DFT (LDA) predicts that wurtzite ZnS with Mg on 4.17% of the cation sites (stress-free, one quasi-random Zn46Mg2S48 cell) (remark: not checked against measurements) has a stiffened longitudinal acoustic velocity along c of 6.14 km s⁻¹.